Simulation summary

r2SCAN meta-GGA predicts that a dilute Bi solute in SrRuO3 in I4/mcm (remark: it replaces Sr; with a chemical potential of -5.42 eV for the replaced atom) has a heat of solution with respect to the pure elemental solute of -0.42 eV.